- O adsorbed on clean RuAl(110), coverage 12.0 nm⁻², 1.00 nm² cell: r2SCAN+rVV10 (remark: a rebuilt layer, which a real surface needn't reach; from a provisional projection; r2SCAN+rVV10's magnetism here may be an artefact; this coverage is unstable against its neighbours, or a lower structure was missed) initial-state average ICOHP of the back bonds to Ru left unbroken, for surface Al that gains 1 added O neighbors -1.71 eV, average Al-Ru back-bond ICOHP after surface modification (unbroken bonds, surface Al with 1 added O) -1.56 eV